formula & symmetry & system & method & remark & result \\
\hline
La5YP2As4 & C2/m & - & r²SCAN & - & E_form -1.83 eV per atom \\
Cd4SiGeSe8 & Amm2 & - & HSEsol & - & median energy of optical excitations 5.824 eV \\
Zr2Sn2S7Se & Pm & - & r2SCAN+D3(BJ) & doubtful: the gap is so narrow that the bands may be inverted & directional harmonic mean hole mass ⟨1/mh*⟩⁻¹ 0.860 m0 \\
Ga4AlAs5 & Imm2 & - & GGA-PBEsol & - & effective mass of electrons 0.04 m0 \\
InAl2As3(010) slab & Cc & 12.3 Å film & r²SCAN & - & computed energy band gap 1.46 eV \\
ordered TiP0.5Sb0.5 & P6_3/mmc & - & r²SCAN & - & lattice constant a 3.641 Å; lattice parameter c 12.56 Å \\
PdNi2Zn3 & - & (110) film, about 8 Å thick, with Mn for the outermost Ni & r²SCAN & doubtful & electronic density of states near the Fermi level (within about 0.2 eV) 0.472 states/eV per atom \\
EuGa & C2/m & (001) surface, 15.7 Å film & HSE & - & magnetic moment per atom 3.58 Bohr magnetons per atom \\